DFT results

Formula  Theory  Remark  Result
CuPd(110) on a Hf-ended HfB2(0001) substrate  r2SCAN+rVV10  -  interfacial work of separation 4.89 J m-2; interfacial work of adhesion (bounded above by 2γ of the metal) 3.90 J m-2; equilibrium wetting angle θ_eq 0 deg; interface spacing 2.23 angstrom
Nb2GaC(0001)/TaNi3(001)  r2SCAN+rVV10  -  interfacial work of separation 5.08 J m-2; closest atomic contact across the interface 2.37 angstrom; contact potential -0.18 eV
crystalline ReRu on amorphous HfO2 with 4.5 O/nm² between them  r2SCAN meta-GGA  a learned potential made the glass; this method failed its lab check  eWF 4.773 eV
HgCdTe2(100) [zincblende (110)]/Ag2O3(110)  r2SCAN+rVV10  -  interfacial work of separation 2.58 J m-2; closest atomic contact across the interface 1.86 angstrom; interface dipole Δ -1.62 eV
Pt2Si(112)/InGaP2(112) [zincblende (110)]  r2SCAN+rVV10  -  closest atomic contact across the interface 2.34 angstrom; interface dipole Δ 0.73 eV
F-43m ZnS(110) on Pm-3m LaAlO3(110)  r2SCAN+rVV10 with HSE06 band edges  -  hole barrier from the film into the substrate 2.07 eV; electron barrier from the substrate into the film 0.60 eV
CoGe2(201)/Na2PtO2(001)  r2SCAN+rVV10 with HSE06 band edges  this method failed a lab check: a barrier's change between two metals on one substrate  n-type Schottky barrier height 2.34 eV; p-type Schottky barrier height 0.85 eV
Pm-3m ScAl3(110) on C2/m Ti8Se3(20-1)  r2SCAN+rVV10  -  interfacial work of separation 3.35 J m-2; closest atomic contact across the interface 2.50 angstrom; contact potential 0.39 eV
single-layer ZrS2/Y(10-10)  r2SCAN+rVV10  -  ideal work of separation (unrelaxed) 2.991 J m-2; interface distance d 1.616 angstrom; work function Φ of the contact 3.495 eV; ΔE_vac on adding the sheet 1.819 eV
ThCu2P2(0001)/Hf2N2S(0001) heterojunction  r2SCAN+rVV10 with HSE06 band edges  -  hole barrier from the film into the substrate 1.25 eV; electron barrier from the substrate into the film -0.15 eV
Cmcm HfGe2(010) on P-3m1 TiTe2(0001)  r2SCAN+rVV10  -  interfacial work of separation 1.24 J m-2; closest atomic contact across the interface 2.74 angstrom; contact potential -1.24 eV
Fm-3m LaMg3(100) on P213 RuSi(100)  r2SCAN+rVV10 with HSE06 band edges  this method failed a lab check: a barrier's change between two metals on one substrate  n-type Schottky barrier height 0.43 eV; p-type Schottky barrier height 0.26 eV